Simulation summary

## francium nickel telluride (Fr$_{2}$Ni$_{3}$Te$_{4}$) (space group #69), (110) facet, 5.7 Å thick layer
r2SCAN+rVV10 results
surface energy: 0.6 J/m2

## Mg5Pd4Ni (space group P4/mmm), Fe substituting for Pd (next to 8 Mg, 1 Ni and 5 Pd), 1 in 16
PET-OMat-S (machine-learned potential) results
substitution energy: 2.6 eV

## ordered Sr$_{2.5}$Ca$_{0.5}$Zn$_{2}$Ga (space group #156)
MACE-MPA-0 (machine-learned potential) results
energy of formation: -0.3 eV/atom

## NiAgCu$_{2}$ intermetallic (space group #139), (100) facet, 3.7 Å thick layer
GGA-PBEsol results
remark: doubtful
work function: 4.7 eV